Computed values

Crystal	Symmetry	Functional	ΔEf [eV per atom]
LuO2Tl	R-3m, rhombohedral	r²SCAN	-2.56